Calculations on an N atom (in C8H21HfN2; bonded to 2 C and Hf; one of 2 alike) of the adsorbed product of the step O-Hf(NEt2)3* → O-HfH(NEt2)2* + EtN=CHMe (earlier: Hf(NEt2)4 binds at O-H and loses NEt2 as HNEt2) on α-cristobalite SiO2 (101) with silanol number α_OH = 4.9 nm⁻² (single silanols) (0.61 nm⁻² coverage) with HSE06 ΔSCF on r2SCAN+rVV10 geometries (remark: not checked against measurements; the product may have lower forms) yield a core-level N 1s binding-energy shift (relative to N bonded to 2 C and Hf in gaseous Hf(NEt2)4) of 0.16 eV.